r²SCAN+rVV10 predicts that C12H19NO3 in P1 has an elastic constant (C45) of -0.6 GPa, an elastic constant (C46) of 1.1 GPa and an elastic constant (C56) of 0.9 GPa. r²SCAN predicts that MoNiRu in P21/m, monoclinic has an elastic constant (C44) of 102 GPa, an elastic constant (C55) of 115 GPa, an elastic constant (C66) of 89.4 GPa, an elastic constant (C15) of -10.1 GPa, an elastic constant (C25) of 12.7 GPa and an elastic constant (C35) of 1.5 GPa.